First-principles data

Compound  Case  Functional  Remark  Total cross section for ionization by electron impact at 20 eV [Å²]  Total cross section for ionization by electron impact at 30 eV [Å²]  Total cross section for ionization by electron impact at 50 eV [Å²]  Total cross section for ionization by electron impact at 70 eV [Å²]  Total cross section for ionization by electron impact at 100 eV [Å²]  Total cross section for ionization by electron impact at 200 eV [Å²]
gaseous AsF5  name: arsenic pentafluoride  binary-encounter-Bethe (BEB) theory on Hartree-Fock orbitals with an ωB97M-V threshold  not checked against measurements; its ionization threshold is unsure  0.331  2.34  4.96  6.23  6.94  6.64
gaseous N2  name: nitrogen  binary-encounter-Bethe (BEB) theory on Hartree-Fock orbitals with an ωB97M-V threshold  not checked against measurements; its ionization threshold is unsure  0.360  1.29  2.22  2.56  2.66  2.31